Simulation summary

When a sheet of PbSnO<sub>2</sub> (space group I-4m2) (2-layer-thick film) is calculated with DFT-HSE06, the calculated band gap E<sub>g</sub> is 2.06 eV.

We ran DFT-PBEsol on β-ZrSi and found that its calculated band gap E<sub>g</sub> is 0.00 eV. Measurements on ZrSi (B27, Pnma) find a band gap of 0 eV (metallic, no gap).

When SnZnSe<sub>2</sub> (space group R3m) is calculated with HSE06@PBE, the calculated band gap E<sub>g</sub> is 0.63 eV.

We ran GLLB-SC on a freestanding sheet of Ge4SSeTe2 (space group Pm) (1-layer) and found that its calculated band gap E<sub>g</sub> is 1.33 eV.

When the (001) surface of CsGaS2-mC16 (space group C2/c) (11.0 Å film) is calculated with HSE06@PBE, the calculated band gap E<sub>g</sub> is 3.82 eV.

We ran revTPSS on the orthorhombic CsPbBr<sub>3</sub>(010) surface (space group Pnma) (6.8 Å thick film) and found that its calculated band gap E<sub>g</sub> is 3.68 eV.

We ran PBE0 on Al<sub>3</sub>InAs<sub>4</sub> (space group P-43m) and found that its calculated band gap E<sub>g</sub> is 2.84 eV.

When PtSeS (space group P21/c) is calculated with DFT-PBEsol, the calculated band gap E<sub>g</sub> is 0.79 eV.